Calculated properties

Calculations on ZrRu17 in C2/m (close pair) with PBEsol (remark: doubtful) yield a pair interaction energy E_int (negative values indicate attraction) of 0.195 eV.

Calculations on ScAgTe₂(001) in P4̄2₁m (4.6 Å film) with LDA yield a CBM depth below vacuum of 4.28 eV.

Calculations on Lu₂Cu₂In(100) in P4/mbm (7.2 Å film) with HSE06 (remark: doubtful: it includes the strain energy of another functional's geometry) yield an E_surf of 1.36 J/m^2.

Calculations on Cd₃SSeTe(101̄0) in P6₃mc (11.3 Å film) with HSE06 yield a theoretical direct gap Eg,dir of 1.603 eV.

Calculations on Ba4SrCaN2Bi2 in Cmmm with PBEsol yield a mean atomic volume of 30.4 Å3/atom.

Calculations on the (010) surface of AlSb in Cm (9.6 Å film) with PET-MAD-S 1.6 (machine-learned potential) yield an E_surf of 0.20 J/m^2.

With WC, we obtain for Pb₃S₂Se in P2₁/m (remark: doubtful) a directionally averaged hole effective mass (harmonic mean) of 0.119 mₑ.

Calculations on the (110) surface of Sc5SiS4 in I4/m (11.6 Å film) with HSE12s yield a theoretical energy gap of 0.00 eV.

Calculations on Sc₂Pt₄AlSi(010) in Amm2 (8.8 Å film) with r2SCAN yield a workfunction of 4.11 eV.

With HSE06, we obtain for K2NiF4-type Ba₂SnO₄(100) (10.4 Å film) an average nearest-neighbor distance of 2.223 angstrom, a z_max − z_min of the slab's atomic positions of 8.420 angstrom and a shortest interatomic distance of 2.035 angstrom.

With r2SCAN, we obtain for Ga₅As₂Sb₃(100) in I4̄m2 (8.4 Å film) an E_surf of 0.58 J/m^2.

Calculations on CrAs₂(010) in Cmc2₁ (22.7 Å film) with MS-B86bl (remark: doubtful: it includes the strain energy of another functional's geometry) yield an E_surf of 0.91 J/m^2.

With PBEsol, we obtain for a neutral carbon vacancy (V_{C}) (site 2 of 2) in Nb₈RuAl₃C₄ in Imm2 (32-atom cell) an electronic DOS in a window of about ±0.4 eV centered on the Fermi energy of 0.513 states/eV per atom.

Calculations on ZrTi₃Pd₄In₂Sb₂ in C2 with MACE-MPA-0+D3(BJ) (machine-learned potential) yield a mean atomic volume of 19.6 Å3/atom.

Calculations on Pd2SnSe3 in P-3 with LDA yield an electronic DOS in a window of about ±0.4 eV centered on the Fermi energy of 0.498 states/eV per atom.

Calculations on neutral antisite indium on the phosphorus sublattice (In_{P}) (site 1 of 3) in InGa₅P₆ in P4̄m2 (24-atom cell) with HSE06 (remark: doubtful: a missing or small moment may come from starting with too little spin, or none) yield a net μ_spin per cell of 0.000 μ_B and a highest spin moment of any atom of 0.000 μ_B.

Calculations on Ti₃IrO(110) in Cmcm (11.4 Å film) with BLYP yield an electronic DOS in a window of about ±0.4 eV centered on the Fermi energy of 0.898 states/eV per atom.

With PET-OMat-S (machine-learned potential), we obtain for indium at the silver position (In_{Ag}) (site 1 of 2) in AuAg₂Sn in I4̄m2 (1 in 16) a ΔE_sub of 0.14 eV.

Calculations on the (001) surface of Sc5Ga2N7 in C2/m (13.7 Å film) with HSE06 yield a theoretical energy gap of 2.17 eV.

Calculations on Ta2Nb5MoAsP7 in Cm (middle pair) with SCAN+rVV10 (remark: doubtful: it includes the strain energy of another functional's geometry) yield a pair interaction energy E_int (negative values indicate attraction) of -0.006 eV.

Calculations on a neutral barium vacancy (V_{Ba}) (9-fold site) in Ba₂As in Pnma (24-atom cell) with LDA yield an electronic DOS in a window of about ±0.4 eV centered on the Fermi energy of 0.804 states/eV per atom.

Calculations on Pt₄Se₇Te in P3m1 with HSE06+D3(BJ) yield an electronic DOS in a window of about ±0.4 eV centered on the Fermi energy of 0.193 states/eV per atom.

Calculations on Pt₄Ni₅ in C2/m with PBEsol yield a formation energy per atom of -0.06 eV atom⁻¹.

Calculations on Hf4Zr3Ti3Rh2 in R-3m with PBEsol yield an electronic DOS in a window of about ±0.4 eV centered on the Fermi energy of 1.126 states/eV per atom.